SiHCl₂ adsorbed on Si-terminated IrSi(011) (axes b < a < c)
functional: optB88-vdW//rev-vdW-DF2
remark: the same calculation in rev-vdW-DF2 missed its lab check; some starts fell apart, so it may be short-lived
formation energy (against HCl(g), SiH4(g) and H2(g)): -3.23 eV

V_O near the orthorhombic Hf₀.₅Zr₀.₅O₂(100)/amorphous SiO₂ interface, 0.7 Å into the orthorhombic Hf0.5Zr0.5O2 from interface 1, at a site bonded to 1 Hf + 1 Zr, Fermi level at the VBM of orthorhombic Hf0.5Zr0.5O2, against O2 molecules
functional: HISS
remark: one site in one model; not checked against measurements
formation energy (charge +2): -3.83 eV
formation energy (charge +1): 1.22 eV
formation energy (charge 0): 6.80 eV

CN adsorbed on Ru(0001) precovered with 3.9 CN per nm², 1.02 nm² cell
functional: rev-vdW-DF2
remark: this method missed its lab check on clean surfaces
formation energy (against CH4(g), NH3(g) and H2(g)): 2.20 eV
change in adsorption energy from the clean surface (positive if weaker): 0.52 eV

interstitial N₂ in a-InGaZnO₄ (cooling rate 3 K/ps), at a site beside a void where it rests at charge 0 as an N2 molecule, with N bonded to no metal, and N bonded to no metal, Fermi level at the conduction band minimum, against N2 gas
functional: DD-PBE0
remark: a learned potential made the glass; not checked against measurements; without dispersion; one site in one model
formation energy (charge 0): 1.11 eV

cyclic C(CH₂CH₃)(O)CHCHCHCH adsorbed on the Rh(111) surface
functional: rev-vdW-DF2
remark: this method missed its lab check
formation energy (against CH4(g), H2O(g) and H2(g)): 5.82 eV

CHCN adsorbed on N/Ti-terminated TiN(100)
functional: RPBE//rev-vdW-DF2
remark: the same calculation in rev-vdW-DF2 missed its lab check
formation energy (against CH4(g), NH3(g) and H2(g)): 4.30 eV

N_O in amorphous In-Ga-Zn-O (In:Ga:Zn = 3:2:1), at an O site originally bonded to Ga at 1.97 Å, In at 2.12 Å, In at 2.19 Å, In at 2.22 Å, Fermi level at the conduction band minimum, against ½N2 and ½O2
functional: HSE06 (relaxed in HSE06)
remark: a learned potential made the glass; not checked against measurements, and a related check on crystals missed; one site in one model
formation energy (charge +1): 5.82 eV
formation energy (charge 0): 4.71 eV
formation energy (charge -1): 4.08 eV

CCHCHCCCHO adsorbate on Mo(111)
functional: optB88-vdW//rev-vdW-DF2
remark: the same calculation in rev-vdW-DF2 missed its lab check
formation energy (against CH4(g), H2O(g) and H2(g)): 5.05 eV

Ni(Me-amd) adsorbed on Ni/Si-terminated NiSi(111), Me-amd: N,N'-dimethylacetamidinate
functional: RPBE//rev-vdW-DF2
remark: the same calculation in rev-vdW-DF2 missed its lab check
formation energy (against Ni(s), CH4(g), NH3(g) and H2(g)): 3.68 eV

CHCCHCHCHC adsorbate on Cu(111)
functional: r2SCAN+rVV10//rev-vdW-DF2
remark: the same calculation in rev-vdW-DF2 missed its lab check
formation energy (against CH4(g) and H2(g)): 9.25 eV

(O₂)_i in amorphous In–Ga–Zn–O (In:Ga:Zn = 3:1:1), at a site beside a void where it rests at charge 0 as a triplet O2 molecule, with O bonded to no metal, and O bonded to no metal, Fermi level at the conduction band minimum, against O2 gas
functional: HSE06 (relaxed in HSE06)
remark: a learned potential made the glass; not checked against measurements, and a related check on crystals missed; without dispersion; one site in one model; includes a lasting rearrangement of the glass
formation energy (charge 0): 0.75 eV
formation energy (charge -1): 0.44 eV

O vacancy near the interface of Hf₀.₅Zr₀.₅O₂/SiO₂ on the Si(001) substrate, 0.9 Å into the amorphous Hf0.5Zr0.5O2 from interface 3, the second interface of SiO2 with Hf0.5Zr0.5O2, at a site bonded to 1 Si + 2 Zr, Fermi level at the VBM of Si, against O2 molecules
functional: HSE
remark: one site in one model; includes a wider rearrangement of the stack; not converged with the cell's size; a lower structure may be missing; not checked against measurements
formation energy (charge +2): 4.50 eV

CNH on Si-terminated tetragonal WSi₂(112)
functional: rev-vdW-DF2
remark: this method missed its lab check; the surface itself rearranges
formation energy (against CH4(g), NH3(g) and H2(g)): 1.90 eV

SiH₂F adsorbed on Si-terminated PtSi(011) (axes b < a < c)
functional: optB88-vdW//rev-vdW-DF2
remark: the same calculation in rev-vdW-DF2 missed its lab check
formation energy (against HF(g), SiH4(g) and H2(g)): -2.05 eV

CH₂OH/Mo₃Si(110) (Si-terminated)
functional: r2SCAN+rVV10//rev-vdW-DF2
remark: the same calculation in rev-vdW-DF2 missed its lab check
formation energy (against CH4(g), H2O(g) and H2(g)): 0.92 eV

O vacancy near the SiO₂/Si(001) interface (model 3), 0.3 Å into the Si from interface 1, at a site bonded to 2 Si, Fermi level at the VBM of Si, against O2 molecules
functional: HSE
remark: one site in one model; not checked against measurements
formation energy (charge 0): 4.97 eV

Ta(CO)4 adsorbed on Si-terminated TaSi2(10-12)
functional: r2SCAN+rVV10//rev-vdW-DF2
remark: the same calculation in rev-vdW-DF2 missed its lab check; the surface itself rearranges
formation energy (against Ta(s), CH4(g), H2O(g) and H2(g)): 7.01 eV

TiBr/Al₃Ti(110) (Al-terminated)
functional: optB88-vdW//rev-vdW-DF2
remark: the same calculation in rev-vdW-DF2 missed its lab check; the program warned about an electronic state
formation energy (against Ti(s), HBr(g) and H2(g)): -1.68 eV

CH₃CH₂C(O)CHCHCHCH adsorbate on Ni(111)
functional: RPBE//rev-vdW-DF2
remark: the same calculation in rev-vdW-DF2 missed its lab check
formation energy (against CH4(g), H2O(g) and H2(g)): 9.02 eV

cyclic CH₂CH₂CH₂CH₂CH₂CH₂CH₂CH adsorbed on the Ir(111) surface
functional: RPBE//rev-vdW-DF2
remark: the same calculation in rev-vdW-DF2 missed its lab check
formation energy (against CH4(g) and H2(g)): 7.83 eV

molecule of O₂ occupying an interstice in an amorphous oxide of In and Zn in the atomic ratio 1:1, at a site beside a void where it rests at charge -1 as a superoxide ion, with O bonded to Zn at 1.99 Å, Zn at 2.09 Å, and O bonded to Zn at 2.32 Å, In at 2.41 Å, Fermi level at the conduction band minimum, against O2 gas
functional: HISS
remark: a learned potential made the glass; not checked against measurements, and a related check on crystals missed; without dispersion; one site in one model
formation energy (charge -1): 0.85 eV

nitrogen substituting for oxygen in amorphous gallium zinc oxide with Ga:Zn = 1:1, at an O site originally bonded to Ga at 1.88 Å, Ga at 1.88 Å, Ga at 1.97 Å, Fermi level at the conduction band minimum, against ½N2 and ½O2
functional: r²SCAN
remark: a learned potential made the glass; not checked against measurements, and a related check on crystals missed; a single hole may be bound too weakly; one site in one model
formation energy (charge 0): 4.27 eV

F_O in amorphous In-Ga-Zn-O (In:Ga:Zn = 10:1:1), at an O site originally bonded to Ga at 1.86 Å, In at 2.18 Å, In at 2.24 Å, In at 2.28 Å, Fermi level at the conduction band minimum, against ½F2 and ½O2
functional: HISS
remark: a learned potential made the glass; not checked against measurements; one site in one model
formation energy (charge -1): 0.35 eV

Ta(CH₃)Cl/Al₃Ta(110) (Al-terminated)
functional: rev-vdW-DF2
remark: this method missed its lab check
formation energy (against Ta(s), CH4(g), HCl(g) and H2(g)): -0.23 eV

F_O in amorphous In-Ga-Zn-O (In:Ga:Zn = 5:1:6), at an O site originally bonded to Zn at 1.97 Å, In at 2.05 Å, In at 2.12 Å, Zn at 2.33 Å, Fermi level at the conduction band minimum, against ½F2 and ½O2
functional: r²SCAN
remark: a learned potential made the glass; not checked against measurements; one site in one model
formation energy (charge +1): -1.45 eV

CH₃C(CH₃)NCH/CoSi₂(111) (Si-terminated)
functional: RPBE//rev-vdW-DF2
remark: the same calculation in rev-vdW-DF2 missed its lab check
formation energy (against CH4(g), NH3(g) and H2(g)): 4.98 eV

SiClF₂/Mo₅Si₃(110) (Si-terminated)
functional: r2SCAN+rVV10//rev-vdW-DF2
remark: the same calculation in rev-vdW-DF2 missed its lab check
formation energy (against HF(g), SiH4(g), HCl(g) and H2(g)): -4.51 eV

F_O in amorphous In-Ga-Zn-O (In:Ga:Zn = 1:3:2), at an O site originally bonded to Ga at 1.82 Å, Ga at 1.83 Å, Zn at 1.99 Å, Fermi level at the conduction band minimum, against ½F2 and ½O2
functional: HSE
remark: a learned potential made the glass; not checked against measurements; one site in one model
formation energy (charge +1): 0.07 eV

Mo(N(CH3)2)4(NH) adsorbed on Mo/N-terminated β-Mo2N(001)
functional: rev-vdW-DF2
remark: this method missed its lab check
formation energy (against Mo(s), CH4(g), NH3(g) and H2(g)): 3.98 eV

F at an interstitial site in a-Ga₂O₃, at a site where it rests at charge -1 as a fluoride ion, with F bonded to Ga at 2.03 Å, Ga at 2.08 Å, Fermi level at the conduction band minimum, against ½F2
functional: HISS
remark: a learned potential made the glass; not checked against measurements; one site in one model
formation energy (charge -1): -4.07 eV

Hf/N-terminated HfN(100) with adsorbed HfCl
functional: r2SCAN+rVV10//rev-vdW-DF2
remark: the same calculation in rev-vdW-DF2 missed its lab check
formation energy (against Hf(s), HCl(g) and H2(g)): -1.07 eV

Al/Ir-terminated IrAl(110) with adsorbed IrH(PF₃)₃
functional: rev-vdW-DF2
remark: this method missed its lab check
formation energy (against Ir(s), HF(g), PH3(g) and H2(g)): -8.06 eV